## hexagonal ordered InSe0.5S0.5 [P-6m2, no. 187], -1.5% strain applied along the [11-20] axis
PET-OMAD-S+D3(BJ) (machine-learned potential) results
elastic strain energy: 1.192 meV/atom
uniaxial normal stress (compression negative): -0.987 GPa